Simulation summary

We ran PBE on a sheet of GeSSe (-0.8% biaxial strain in its plane) (remark: doubtful) and found that its electron affinity is 5.6 eV.
We ran PBE on a 2D sheet of ZnCl2 and found that its electron affinity is 3.4 eV.
When a 2D sheet of Al2SeS (-1% biaxial strain in its plane) is calculated with r²SCAN, the electron affinity is 3.9 eV.
We ran r²SCAN on a sheet of MoSeTe (remark: doubtful) and found that its electron affinity is 4.4 eV.
When a 2D sheet of GaS is calculated with rSCAN, the electron affinity is 3.8 eV.
We ran LDA on a 2D sheet of SnSe and found that its electron affinity is 3.8 eV.
When a sheet of InGaSSe (+0.5% biaxial strain in its plane) is calculated with PBEsol, the electron affinity is 4.5 eV.
We ran LDA on a 2D sheet of InS and found that its electron affinity is 5.0 eV.
We ran r2SCAN+SOC on a sheet of BiCl3 (-0.8% uniaxial strain in its plane, at right angles to a shortest lattice vector) and found that its electron affinity is 5.0 eV.
We ran PBEsol on a 2D sheet of Bi2MnTe4 (+3% biaxial strain in its plane) and found that its electron affinity is 4.4 eV.
When a sheet of SnGeSb4Te8 (+2% uniaxial strain along a shortest lattice vector, other dimensions held) is calculated with PBE, the electron affinity is 4.4 eV.
When a sheet of CoBr2 is calculated with HSE06, the electron affinity is 3.9 eV.